Simulation summary

Crystal & Space group & System & Method & Substitution energy [eV] \\
\hline
15R-zinc sulfide & R3m, No. 160 & bromine dopant on a sulfur site (site 1 of 5), site fraction 1/15 & DFT (PBEsol) & 2.11 \\